DFT results

| crystal | case | method | remark | result |
|---|---|---|---|---|
| monoclinic (P21/c) Hf0.5Zr0.5O2 with Y on 12.5% of the cation sites, Ti on 6.25% of the cation sites and compensating vacancies on 3.12% of the O sites | stress-free, one quasi-random Hf13Zr13Y4Ti2O62 cell | DFT-PBEsol | - | mean strain-clamped static permittivity, electronic plus ionic 20.1; lowest principal clamped static permittivity ε^S 16.2; intermediate principal static dielectric constant at constant strain 20.7; highest principal static relative permittivity at constant strain 23.2 |
| polar o-ZrO2 co-doped with cation-site La (12.5%) and anion-site F (6.25%) | zero pressure, one Zr28La4O60F4 SQS | DFT (LDA) | - | mean strain-clamped static permittivity, electronic plus ionic 25.1; ε_11^S (static, a = long axis) 21.7; κ along b (static, fixed strain) 26.1; static dielectric constant along the polar c axis at fixed strain 27.6 |
| monoclinic HfO2 (P21/c) alloyed with Ti at 6.25% of the metal sites | polar-phase (111) in-plane lattice, ε_∥ = +2%, this phase in its lowest-energy epitaxial orientation, single quasirandom Hf30Ti2O64 supercell | DFT (LDA) | not checked against measurements | mean strain-clamped static permittivity, electronic plus ionic 19.7; static κ normal to the film at fixed strain, with the long axis about 55° and the 2-fold axis about 55° off the film normal and the normal in the obtuse angle 20.6; direction-averaged optical permittivity 5.30; lowest principal clamped static permittivity ε^S 15.9; intermediate principal static dielectric constant at constant strain 21.2; highest principal static relative permittivity at constant strain 22.0 |
| strontium-doped monoclinic HfO2 (P21/c) with a dopant cation fraction of 6.25%, compensating oxygen vacancies at a site fraction of 3.12% and the dopants filling neighboring cation planes one by one along the polar phase's c direction | relaxed lattice, Hf30Sr2O62 simulation cell | DFT-r2SCAN | - | mean strain-clamped static permittivity, electronic plus ionic 17.5; lowest principal clamped static permittivity ε^S 15.1; intermediate principal static dielectric constant at constant strain 17.9; highest principal static relative permittivity at constant strain 19.4 |
| monoclinic (P21/c) HfO2 with Sc on 12.5% of the cation sites and compensating vacancies on 3.12% of the O sites | clamped to the polar phase's (001) plane at -2% biaxial strain, in its own lowest orientation, one quasi-random Hf28Sc4O62 cell | r2SCAN+rVV10 | not checked against measurements | mean strain-clamped static permittivity, electronic plus ionic 16.0; static permittivity normal to the film at fixed strain, with its long axis along the film's normal and its twofold axis in the film's plane 14.6; direction-averaged optical permittivity 4.54; lowest principal clamped static permittivity ε^S 14.0; intermediate principal static dielectric constant at constant strain 16.8; highest principal static relative permittivity at constant strain 17.2 |
| Gd-doped tetragonal (P42/nmc) Hf0.5Zr0.5O2 with Gd on 12.5% of cation sites and compensating vacancies on 3.12% of O sites | polar-phase (111) in-plane lattice, ε_∥ = 0%, this phase in its lowest-energy epitaxial orientation, single quasirandom Hf14Zr14Gd4O62 supercell | DFT (LDA) | the same calculation in r2SCAN+rVV10 missed its lab check; the tetragonal cell is distorted, and is tetragonal only on average; nearer to cubic than to tetragonal | mean strain-clamped static permittivity, electronic plus ionic 30.1; static permittivity normal to the film at fixed strain, with its fourfold axis at about 55° to the film's normal 26.5; lowest principal clamped static permittivity ε^S 26.0; intermediate principal static dielectric constant at constant strain 30.4; highest principal static relative permittivity at constant strain 33.8 |
| polar orthorhombic (Pca21) Hf0.5Zr0.5O2 with Ga on 3.12% of the cation sites and Ta on 3.12% of the cation sites | stress-free, one quasi-random Hf15Zr15GaTaO64 cell | DFT-r2SCAN | - | mean strain-clamped static permittivity, electronic plus ionic 24.3; ε_11^S (static, a = long axis) 20.6; κ along b (static, fixed strain) 26.5; static dielectric constant along the polar c axis at fixed strain 25.6 |
| Pca2₁ Hf0.5Zr0.5O2 with 12.5% Sc on cation sites, compensated by vacancies on 3.12% of O sites | (001)-oriented film at 0% biaxial strain, single Hf14Zr14Sc4O62 special quasirandom structure | DFT-r2SCAN | not checked against measurements | mean strain-clamped static permittivity, electronic plus ionic 26.6; ε_zz^S (static, z along the film normal) 34.2; direction-averaged optical permittivity 4.78; ε_11^S (static, a = long axis) 20.4; κ along b (static, fixed strain) 25.3; static dielectric constant along the polar c axis at fixed strain 34.2 |
| Ni-doped tetragonal (P42/nmc) ZrO2 with Ni on 3.12% of cation sites and compensating vacancies on 1.56% of O sites | zero pressure, one Zr31NiO63 SQS | DFT (LDA) | the same calculation in r2SCAN+rVV10 missed its lab check | mean strain-clamped static permittivity, electronic plus ionic 38.5; lowest principal clamped static permittivity ε^S 21.5; intermediate principal static dielectric constant at constant strain 46.8; highest principal static relative permittivity at constant strain 47.1 |
| rutile TiO2 with 2 Ge for Ti in 8 formula units | one quasi-random cell, stress-free, space group Imm2, the ideal rutile cell's axes a ≤ b, single domain at 0 K and fixed strain | DFT (LDA) | the same calculation in r2SCAN+rVV10 missed its lab check; a very soft mode makes the permittivity uncertain along one axis; functionals disagree on whether it's polar; undoped rutile TiO2 comes out much too soft | mean static relative permittivity 256; static dielectric constant ε_0 in the a direction 350; zero-frequency dielectric constant for E ∥ b 350; static dielectric constant along c 68.1 |
| monoclinic (P21/c) HfO2 with Be on 3.12% of the cation sites and compensating vacancies on 1.56% of the O sites | clamped to the polar phase's (001) plane at 0% biaxial strain, in its own lowest orientation, one quasi-random Hf31BeO63 cell | r2SCAN+rVV10 | not checked against measurements | mean strain-clamped static permittivity, electronic plus ionic 17.1; static permittivity normal to the film at fixed strain, with its long axis along the film's normal and its twofold axis in the film's plane 14.5; direction-averaged optical permittivity 4.53; lowest principal clamped static permittivity ε^S 14.2; intermediate principal static dielectric constant at constant strain 18.5; highest principal static relative permittivity at constant strain 18.7 |
| monoclinic (P21/c) ZrO2 with Y on 3.12% of the cation sites, Ga on 3.12% of the cation sites and compensating vacancies on 1.56% of the O sites | stress-free, one quasi-random Zr30YGaO63 cell | DFT-PBEsol | - | mean strain-clamped static permittivity, electronic plus ionic 20.5; lowest principal clamped static permittivity ε^S 17.6; intermediate principal static dielectric constant at constant strain 21.2; highest principal static relative permittivity at constant strain 22.7 |
| SrTiO3 perovskite (2 Sc_Ti + 1 O vacancy per 8 f.u.) | stress-free Pm cell, most stable ordering found, pseudocubic frame with a ≤ b ≤ c, single-domain state at 0 K, strain held fixed | DFT (LDA) | the same calculation in r2SCAN+rVV10 missed its lab check; a very soft mode makes the permittivity uncertain along one axis; the cell is polar, so this may be a frozen ferroelectric's response; its symmetry isn't settled; omits the quantum motion that keeps real SrTiO3 non-polar | mean static relative permittivity 276; static dielectric constant ε_0 in the a direction 162; zero-frequency dielectric constant for E ∥ b 610; static dielectric constant along c 61.1 |
| ZrO2 with the monoclinic P21/c structure, Ca acceptors on 3.12% of the cation sublattice, O-site vacancies (1.56%) providing charge compensation | zero pressure, one Zr31CaO63 SQS | DFT-PBEsol | - | mean strain-clamped static permittivity, electronic plus ionic 20.4; lowest principal clamped static permittivity ε^S 16.9; intermediate principal static dielectric constant at constant strain 21.4; highest principal static relative permittivity at constant strain 22.9 |
| polar orthorhombic (Pca21) Hf0.5Zr0.5O2 with Sn on 6.25% of the cation sites | stress-free, one quasi-random Hf15Zr15Sn2O64 cell | DFT-PBEsol | - | mean strain-clamped static permittivity, electronic plus ionic 24.1; ε_11^S (static, a = long axis) 20.9; κ along b (static, fixed strain) 26.2; static dielectric constant along the polar c axis at fixed strain 25.2 |
| Pca2₁ ZrO2 with 3.12% Mn on cation sites, compensated by vacancies on 1.56% of O sites | zero pressure, one Zr31MnO63 SQS | r2SCAN+rVV10 | - | mean strain-clamped static permittivity, electronic plus ionic 24.9; ε_11^S (static, a = long axis) 21.2; κ along b (static, fixed strain) 26.2; static dielectric constant along the polar c axis at fixed strain 27.3 |